First-principles data

[rev-vdW-DF2//r2SCAN+rVV10] amorphous HfO2 with 6.7 OH per nm², reaction HfCl4 → HfCl3* + Cl* at a full inhibitor layer of pinacolborane (bound by HBpin + H* → BC6H12O2* + H2; 3.3 per nm²), less one molecule per cell,, 1.19 nm² cell (remark: not checked against measurements; one patch of a glass that a learned potential made; the top may be a constrained point on the way into the layer): apparent barrier (transition state vs. separated reactants) = -0.30 eV, TS energy on the inhibited surface relative to that on the uninhibited surface, each at its best site = 1.46 eV
[transition-state theory on rev-vdW-DF2//r2SCAN+rVV10] H/Si(110) (1 H on each first-layer Si), reaction Si-H* + Si3H8 → Si-SiH3* + SiH3(SiH3), at a gas pressure of 10 Pa, in a 1.25 nm² simulation cell (remark: this method missed its lab check on sticking probabilities): log10(net TOF / s⁻¹) at 150 °C, without competing reactions = -24.2, log10(net TOF / s⁻¹) at 250 °C, without competing reactions = -19.7, log10(net TOF / s⁻¹) at 350 °C, without competing reactions = -16.6, log10(net TOF / s⁻¹) at 450 °C, without competing reactions = -14.3
[r2SCAN+rVV10] a-Si3N4 with an areal density of 4.3 per nm² for NH2 and 4.3 per nm² for NH, reaction N-H* + HfCl4 → N-HfCl3* + HCl at a full inhibitor layer of pinacolborane (bound by HBpin + H* → BC6H12O2* + H2; 1.7 per nm²), less one molecule per cell,, supercell area of 1.16 nm² (remark: one patch of a glass that a learned potential made; the slab has a lower form): d(Hf–N) of the reacting pair at the TS = 2.14 angstrom, shorter of the two reacting N-H distances at the TS = 1.49 angstrom, longer active N-H distance in the transition state = 4.01 angstrom, d(Hf–Cl) of the reacting pair at the TS = 4.16 angstrom, d(H–Cl) of the reacting pair at the TS = 1.44 angstrom
[rev-vdW-DF2//r2SCAN+rVV10] rutile SnO2(110) terminated by 4.7 terminal and 4.7 bridging OH groups per nm², tricarbonyl(trimethylenemethane)ruthenium adsorbed on a full inhibitor layer of (dimethylamino)trimethylsilane (bound by SiMe3(NMe2) + H* → SiC3H9* + C2H7N; 2.3 per nm²), less one molecule per cell,, supercell area of 1.29 nm² (remark: not checked against measurements; sensitive to the slab's thickness): molecular E_ads, negative for exothermic adsorption = -0.59 eV
[ωB97M-V//r2SCAN+rVV10] amorphous MoO3 with 4.1 OH per nm² (a model of molybdenum's native oxide), carrying the product of O-H* + MoOF4 → O-MoOF3* + HF, reaction MoOF3* + H2 → MoHF3(OH)*, 1.46 nm² cell (remark: not checked against measurements; one patch of a glass that a learned potential made; the precursor's own reaction is doubtful): ΔEr for forming the adsorbed products from the non-interacting reactants = 0.98 eV
[transition-state theory on optB88-vdW//r2SCAN+rVV10] bare Cu(111) slab, reaction Ru(tmm)(CO)3 → Ru(CO)3* + tmm* (Ru(tmm)(CO)3 = tricarbonyl(trimethylenemethane)ruthenium) at a full inhibitor layer of 1,2,4-triazole (bound by triazole → C2H2N3* + ½ H2; 5.4 per nm²), at a gas pressure of 10 Pa, in a 1.48 nm² simulation cell (remark: not checked against measurements; a lower path may exist; from a constrained structure, not a true saddle; the inhibitors move aside, over an unknown barrier; with estimated vibrations): log10 of the rate constant from the adsorbed state in s⁻¹ at 250 °C = -5.8
[transition-state theory on optB88-vdW//r2SCAN+rVV10] adsorbate-free (010) face of NiSi (Miller indices referred to the Pnma cell with b shortest), reaction [C4H9S]* + Ru(tmm)(CO)3 → [C4H9S]Ru(tmm)(CO)2* + CO (Ru(tmm)(CO)3 = tricarbonyl(trimethylenemethane)ruthenium) at a full inhibitor layer of butanethiol (bound by BuSH → C4H9S* + H*; 4.4 per nm²), at a gas pressure of 10 Pa, in a 1.13 nm² simulation cell (remark: not checked against measurements; a higher saddle may lie on the way; from a constrained structure, not a true saddle; the slab has a lower form; with estimated vibrations): log10(net TOF / s⁻¹) at 150 °C, without competing reactions = -27.6, log10(net TOF / s⁻¹) at 250 °C, without competing reactions = -22.9, log10(net TOF / s⁻¹) at 350 °C, without competing reactions = -19.6
[transition-state theory on optB88-vdW//r2SCAN+rVV10] bare Ru(0001) slab, reaction Co(iPr-amd)2 → Co(iPr-amd)* + iPr-amd* (Co(iPr-amd)2 = bis(N,N'-diisopropylacetamidinato)cobalt), at a gas pressure of 10 Pa, in a 1.57 nm² simulation cell (remark: r2SCAN+rVV10 missed its lab check on sticking probabilities; a higher saddle may lie on the way; crowded by its periodic images; the adsorbed molecule has a nearly broken bond; the product can fall back, so it assumes a further step that takes 1 s; with estimated vibrations): log10(net TOF / s⁻¹) at 150 °C, without competing reactions = 4.0, log10(net TOF / s⁻¹) at 250 °C, without competing reactions = 3.4, log10(net TOF / s⁻¹) at 350 °C, without competing reactions = 2.9, log10(net TOF / s⁻¹) at 450 °C, without competing reactions = 2.4
[transition-state theory on HSE06-D3(BJ)//r2SCAN+rVV10] OH-terminated wurtzite ZnO(0001) with a bridging hydroxyl density of 5.6 nm⁻², reaction HfCl4 → HfCl3* + Cl* at a full inhibitor layer of aniline (bound by aniline + OH* → C6H6N* + H2O; 4.9 per nm²), less one molecule per cell,, at a gas pressure of 10 Pa, in a 1.44 nm² simulation cell (remark: not checked against measurements; a product has no bond to the surface, and might desorb; a surface atom is drawn up, over an unknown barrier; from a constrained structure, not a true saddle; other bonds change too; the polar slab has an unscreened field; the top may be a constrained point on the way into the layer; with estimated vibrations): log10 of the reverse rate constant in s⁻¹ at 250 °C = -5.5
[transition-state theory on r2SCAN+rVV10] clean TiN(100), reaction SiH3(NSi2H6) → SiH2(NSi2H6)* + H* at a full inhibitor layer of aniline (bound by aniline → C6H6N* + ½ H2; 4.5 per nm²), at a gas pressure of 10 Pa, in a 1.78 nm² simulation cell (remark: not checked against measurements; with estimated vibrations): log10 of the reverse rate constant in s⁻¹ at 250 °C = 13.0, log10 γ (γ = reaction probability per collision) at 250 °C = -20.4
[transition-state theory on optB88-vdW//r2SCAN+rVV10] amorphous SiO2 with Si-bound CH3 groups at an areal density of 4.1 nm⁻², tetrakis(ethylmethylamido)hafnium adsorbed, at a gas pressure of 10 Pa, in a 1.45 nm² simulation cell (remark: not checked against measurements; one patch of a glass that a learned potential made; the slab may have a lower form): log10 of the fractional coverage of physisorbed or chemisorbed intact molecules in equilibrium with the gas at 250 °C, not counting reactions = -4.5
[rev-vdW-DF2//r2SCAN+rVV10] bare Mo(110), reaction Si(NCO)4 → Si(NCO)3* + NCO* at a full inhibitor layer of butanethiol (bound by BuSH → C4H9S* + ½ H2; 5.9 per nm²), 1.54 nm² cell (remark: not checked against measurements; the inhibitors move aside, over an unknown barrier; the top may be a constrained point on the way into the layer): apparent barrier (transition state vs. separated reactants) = 3.03 eV, TS energy on the inhibited surface relative to that on the uninhibited surface, each at its best site = 6.77 eV
[r2SCAN+rVV10] bare W(110) slab, reaction Mo(NMe2)4 → Mo(NMe2)3* + NMe2* (Mo(NMe2)4 = tetrakis(dimethylamido)molybdenum) at a full inhibitor layer of aniline (bound by aniline → C6H6N* + ½ H2; 2.7 per nm²), less one molecule per cell,, supercell area of 1.48 nm²: Bader charge on the reacting W atom in the transition state = 0.36 e, Bader charge on the reacting Mo atom in the transition state = 1.45 e, Bader charge on the reacting N atom in the transition state = -1.19 e
[transition-state theory on r2SCAN+rVV10] amorphous Ta2O5 surface with an OH density of 4.7 nm⁻², MoCl5 adsorbed on a full inhibitor layer of trimethoxy(propyl)silane (bound by Si(nPr)(OMe)3 + H* → SiC5H13O2* + CH4O; 1.6 per nm²), less one molecule per cell,, supercell area of 1.27 nm² (remark: not checked against measurements; one patch of a glass that a learned potential made; the slab has a lower form; with estimated vibrations): Arrhenius desorption activation energy of the intact molecule at 400 °C = 1.40 eV, base-10 logarithm of the Arrhenius A factor for non-dissociative desorption in s⁻¹ at 400 °C = 17.7, log10 of the rate coefficient for molecular desorption in s⁻¹ at 250 °C = 4.2, log10 of the rate coefficient for molecular desorption in s⁻¹ at 400 °C = 7.3, log10 of the rate coefficient for molecular desorption in s⁻¹ at 550 °C = 9.2
[transition-state theory on rev-vdW-DF2//r2SCAN+rVV10] amorphous WO3 surface bearing 4.1 OH groups per square nanometer, a model of the native oxide on W metal, bis(ethylbenzene)molybdenum adsorbed, supercell area of 1.46 nm² (remark: not checked against measurements; an electron probably moves on adsorption; one patch of a glass that a learned potential made; the adsorbed molecule is an ion): Arrhenius desorption activation energy of the intact molecule at 250 °C = 1.32 eV, log10 of the rate coefficient for molecular desorption in s⁻¹ at 150 °C = 2.6, log10 of the rate coefficient for molecular desorption in s⁻¹ at 250 °C = 5.6, log10 of the rate coefficient for molecular desorption in s⁻¹ at 350 °C = 7.6, log10 of the rate coefficient for molecular desorption in s⁻¹ at 450 °C = 9.1
[r2SCAN+rVV10] clean (001) surface of C54-TiSi2, methoxo(methyl)bis(methylcyclopentadienyl)hafnium adsorbed, supercell area of 1.57 nm² (remark: a lower, reacted state exists; the slab has a lower form): shortest adsorbate–surface O–Ti distance (O of the adsorbate, Ti of the surface) = 2.02 angstrom, shortest adsorbate–surface C–Ti distance (C of the adsorbate, Ti of the surface) = 2.64 angstrom, largest Hf-O bond stretch on adsorption = 13 %, net Bader charge of the adsorbed molecule = -0.30 e